First-principles data

Q: What does r²SCAN+U+rVV10 give for K3NaVCl6 in R-3c, No. 167?
A: The K 3p orbital occupancy per atom is 6.0, the centroid of the occupied K 3p PDOS (E_VBM = 0) is -13.29 eV, the V 3d orbital occupancy per atom is 3.6, the centroid of the occupied V 3d PDOS (E_VBM = 0) is -0.85 eV, the Cl 3p orbital occupancy per atom is 5.7 and the centroid of the occupied Cl 3p PDOS (E_VBM = 0) is -3.30 eV.